First-principles data

formula, space group, system, experiment, theory, result
Zn3CaO4, P3m1, -, -, MACE-MPA-0 (machine-learned potential), formation energy per atom -1.85 eV per atom
ordered CdSe0.5Te0.5, P3m1, -, -, DFT-HSE06, calculated min. direct gap 0.700 eV
CoPd3, Pm-3m, on the lattice of Pd3Ir, "unstrained CoPd3 (phase not stated): ordered moment 1.92 μB (for Co, neutron diffraction)", DFT-PBEsol, spin polarization around the Fermi energy -68.28 %; largest local spin magnetic moment μ_spin 2.076 Bohr magnetons
Al5InSb6, C222, +2.4% uniaxial strain parallel to [100], -, PET-OMat-S (machine-learned potential), volume 31.4 Å³ per atom
Bi2AuAgK4, C2/m, -0.5% isotropic strain within the (100) plane, -, PBE+D3(BJ), m_e* 0.27 m₀
ordered VS1.5Se0.5, -, atomically thin sheet, -, WC, magnetization M 0.30 μ_B/atom
ZnBe2F6, C222, -, -, TPSS, direction-averaged hole mass m_h (harmonic mean) 3.673 m₀
Al2Nb, I4/mmm, -, -, DFT-PBE, DOS within ~0.2 eV of E_F 0.712 states/eV per atom; average electron speed at the Fermi level 4.516 10⁵ m/s